NaLiO in F-43m / SevenNet-l3i5+D3(BJ) (machine-learned potential) (remark: doubtful: the cell and its end members may not have kept one structure) / mixing enthalpy with respect to Fm-3m Na₂O and Fm-3m Li₂O: 137.1 meV/atom